Calculated properties

The reaction [C2H2N3]H* + HfCp(NMe2)3 → [C2H2N3]Hf(C5H5)(NMe2)2* + HNMe2 (HfCp(NMe2)3 = (cyclopentadienyl)tris(dimethylamido)hafnium) at a full inhibitor layer of 1,2,4-triazole (bound by triazole → C2H3N3*; 3.8 per nm²), less one molecule per cell, on bare Ru(0001) (1.57 nm² cell) was studied in rev-vdW-DF2//r²SCAN+rVV10 (remark: not checked against measurements; the separated products may be too high), where its ΔE_rxn (separated reactants → separated products) equals -0.24 eV.
The etch step *MoBr + *Br → MoBr2(g) (the Mo is an adatom, and takes Br from the terrace) on Mo(110) with a terrace Br coverage of 0.9 nm⁻² (1.12 nm² cell) was studied in rev-vdW-DF2//r²SCAN+rVV10 (remark: not checked against measurements; the initial surface has a lower form; the open-shell product is less sure), where its energy of reaction with the products at infinite separation equals 6.21 eV.